At the HSE06 on r2SCAN+rVV10 geometries level, Mg and Mo co-doped wurtzite AlN (37.5% and 12.5% of cation sites, respectively) (zero stress, one Al₂₄Mg₁₈Mo₆N₄₈ SQS supercell, coherent switching path through the planar layered-hexagonal structure) (remark: not checked against measurements; an electronic state is unsure; a structure has almost no gap, so the k-mesh may be too coarse; a structure wasn't relaxed in its final electronic state; sensitive to the k-mesh or electronic state) shows a ΔEsw (switching barrier) of 45.3 meV per formula unit.
According to r²SCAN, polar Pca2₁ ZrO₂ with cation-site fractions of 6.25% Ba and 6.25% W (zero stress, one Zr₂₈Ba₂W₂O₆₄ SQS supercell, best unconstrained minimum-energy path found for switching 32 f.u.) (remark: not checked against measurements; its saddle is one of uniform reversal) has a ΔEsw (switching barrier) of 0.2 meV per formula unit.
At the LDA level, wurtzite ZnO with 8.33% Ca on the cation sublattice ((0001) thin film, in-plane biaxial strain +1%, one Zn₄₄Ca₄O₄₈ quasirandom supercell, homogeneous ferroelectric switching along the path through the planar h-BN-like configuration) (remark: not checked against measurements) shows a ΔEsw (switching barrier) of 185.9 meV per formula unit, an E_reversed − E_initial (dopants fixed in place) of -0.1 meV per formula unit and a spontaneous polarization Ps (half the switched charge along c) of 78.9 μC cm⁻².
According to r²SCAN, Mg and W co-doped wurtzite GaN (6.25% and 2.08% of cation sites, respectively) (zero stress, one Ga₄₄Mg₃WN₄₈ SQS supercell, coherent switching path through the planar layered-hexagonal structure) (remark: not checked against measurements) has a ΔEsw (switching barrier) of 419.9 meV per formula unit, an E_reversed − E_initial (dopants fixed in place) of -3.0 meV per formula unit and a spontaneous polarization Ps (half the switched charge along c) of 131.8 μC cm⁻².
According to PBEsol, Si-substituted wurtzite AlN (cation-site fraction 6.25%) with compensating cation vacancies (cation-site fraction 2.08%) ((0001) thin film, in-plane biaxial strain -1%, one Al₄₄Si₃N₄₈ quasirandom supercell, homogeneous ferroelectric switching along the path through the planar h-BN-like configuration) (remark: not checked against measurements) has a ΔEsw (switching barrier) of 442.5 meV per formula unit, an E_reversed − E_initial (dopants fixed in place) of -0.2 meV per formula unit and a spontaneous polarization Ps (half the switched charge along c) of 140.4 μC cm⁻².
At the PBEsol level, polar orthorhombic (Pca21) HfO2 with Ti on 6.25% of the cation sites ((111) film at -2% biaxial strain, one quasi-random Hf30Ti2O64 cell, uniform polarization reversal through the tetragonal structure) (remark: not checked against measurements) shows a ΔEsw (switching barrier) of 59.8 meV per formula unit, an E_reversed − E_initial (dopants fixed in place) of -1.5 meV per formula unit and a spontaneous polarization Ps (half the switched charge along c) of 58.9 μC cm⁻².
According to LDA, wurtzite GaN with 8.33% In on the cation sublattice ((0001) thin film, in-plane biaxial strain +3%, one Ga₄₄In₄N₄₈ quasirandom supercell, homogeneous ferroelectric switching along the path through the planar h-BN-like configuration) (remark: not checked against measurements) has a ΔEsw (switching barrier) of 425.0 meV per formula unit, an E_reversed − E_initial (dopants fixed in place) of 0.0 meV per formula unit and a spontaneous polarization Ps (half the switched charge along c) of 122.6 μC cm⁻².
At the r2SCAN+rVV10 level, polar Pca2₁ Hf₀.₅Zr₀.₅O₂ containing Sr on 3.12% of cation sites together with compensating O-site vacancies on 1.56% of O sites (film orientation (001), +3% biaxial strain, single quasi-random Zr₁₆Hf₁₅SrO₆₃ supercell, lowest unconstrained path located for switching 32 formula units) (remark: not checked against measurements; the path passes a structure below both polar states; its saddle is one of uniform reversal) shows a ΔEsw (switching barrier) of 8.2 meV per formula unit.
At the HSE06 on r2SCAN+rVV10 geometries level, polar o-ZrO₂ co-doped with cation-site Nb (6.25%) and anion-site N (3.12%) (zero stress, one Zr₃₀Nb₂O₆₂N₂ SQS supercell, best unconstrained minimum-energy path found for switching 32 f.u.) (remark: not checked against measurements; its saddle is one of uniform reversal) shows a ΔEsw (switching barrier) of 34.5 meV per formula unit.
According to r²SCAN, polar Pca2₁ HfO₂ with cation-site fractions of 6.25% Ca and 12.5% Nb (fully relaxed, one Hf₂₆Nb₄Ca₂O₆₄ SQS, uniform shift-across (SA) switching path through Pbcm, O passing through the cation planes) (remark: not checked against measurements) has a ΔEsw (switching barrier) of 158.7 meV per formula unit, an E_reversed − E_initial (dopants fixed in place) of 2.6 meV per formula unit and a spontaneous polarization Ps (half the switched charge along c) of 70.9 μC cm⁻².
At the r2SCAN+rVV10 level, polar Pca2₁ Hf₀.₅Zr₀.₅O₂ containing Gd on 12.5% of cation sites together with compensating O-site vacancies on 3.12% of O sites ((001) film, 0% biaxial strain, Hf₁₄Zr₁₄Gd₄O₆₂ SQS cell, homogeneous polarization switching via Pbcm with O crossing the cation planes) (remark: not checked against measurements) shows a ΔEsw (switching barrier) of 165.4 meV per formula unit, an E_reversed − E_initial (dopants fixed in place) of 26.6 meV per formula unit and a spontaneous polarization Ps (half the switched charge along c) of 69.6 μC cm⁻².
At the r2SCAN+rVV10 level, Ca and Hf co-doped wurtzite GaN (16.7% and 16.7% of cation sites, respectively) (film orientation (0001), -2% biaxial strain, single quasi-random Ga₃₂Ca₈Hf₈N₄₈ supercell, lowest unconstrained path located for switching 48 formula units) (remark: not checked against measurements) shows a ΔEsw (switching barrier) of 73.9 meV per formula unit.
At the r2SCAN+rVV10 level, Sr and Zr co-doped wurtzite AlN (25% and 25% of cation sites, respectively) (zero stress, one Al₂₄Sr₁₂Zr₁₂N₄₈ SQS supercell, best unconstrained minimum-energy path found for switching 48 f.u.) (remark: not checked against measurements; the path passes a structure below both polar states) shows a ΔEsw (switching barrier) of 15.1 meV per formula unit.
According to HSE06 on r2SCAN+rVV10 geometries, N/H anion-codoped Pca21 HfO₂, N on 3.12% and H on 3.12% of the anion sublattice (uniform P → −P switching, O through the cation planes via Pbcm, unstressed Hf₃₂O₆₀N₂H₂ cell) (remark: not checked against measurements) has a ΔEsw (switching barrier) of 188.0 meV per formula unit.
According to r2SCAN+rVV10, Mg and Hf co-doped wurtzite AlN (8.33% and 8.33% of cation sites, respectively) ((0001) thin film, in-plane biaxial strain -3%, one Al₄₀Mg₄Hf₄N₄₈ quasirandom supercell, homogeneous ferroelectric switching along the path through the planar h-BN-like configuration) (remark: not checked against measurements) has a ΔEsw (switching barrier) of 562.4 meV per formula unit, an E_reversed − E_initial (dopants fixed in place) of 6.8 meV per formula unit and a spontaneous polarization Ps (half the switched charge along c) of 140.8 μC cm⁻².
According to r²SCAN, wurtzite AlN with Y on 8.33% of the cation sites ((0001) film at -1% biaxial strain, one quasi-random Al44Y4N48 cell, uniform polarization reversal through the layered hexagonal structure) (remark: not checked against measurements) has a ΔEsw (switching barrier) of 486.8 meV per formula unit and an E_reversed − E_initial (dopants fixed in place) of 0.6 meV per formula unit.